Computed values

Within r²SCAN, LaAlWO6 (P-31c) is found to have a mass density of 6.43 g/cc, an energy above the convex hull of competing phases of 40 meV per atom and a cohesive energy (E_coh) of 6.69 eV atom⁻¹.
In2WO4 (C2) was studied in r2SCAN+rVV10, where its mass density equals 6.07 g/cc and its cohesive energy (E_coh) equals 5.24 eV atom⁻¹.
Within r²SCAN, Li₂PbSiO₄ (I4̄2m, tetragonal) is found to have a mass density of 5.66 g/cc, an energy above the convex hull of competing phases of 36 meV per atom and a cohesive energy (E_coh) of 5.06 eV atom⁻¹.
RaBa(O2)2 (C2/m) was studied in r2SCAN+rVV10, where its mass density equals 6.91 g/cc, its energy above the convex hull of competing phases equals 3 meV per atom and its cohesive energy (E_coh) equals 4.62 eV atom⁻¹.
Within r²SCAN, gadolinium protactinium oxide (GdPaO₄) (P4/mmm, tetragonal) is found to have a mass density of 9.53 g/cc, an energy above the convex hull of competing phases of 8 meV per atom and a cohesive energy (E_coh) of 7.59 eV atom⁻¹.
barium copper silicide (BaCuSi) (Pnma, orthorhombic) was studied in r²SCAN, where its mass density equals 4.80 g/cc, its cohesive energy (E_coh) equals 3.87 eV atom⁻¹ and its D(EF) equals 0.491 per eV per atom.
intermetallic TaFeOsAl (F4̄3m, cubic) was studied in r²SCAN, where its mass density equals 13.58 g/cc, its energy above the convex hull of competing phases equals 7 meV per atom and its cohesive energy (E_coh) equals 6.55 eV atom⁻¹.
ThCu2As2 (P-3m1) was studied in r²SCAN, where its mass density equals 8.55 g/cc, its energy above the convex hull of competing phases equals 18 meV per atom and its cohesive energy (E_coh) equals 4.64 eV atom⁻¹.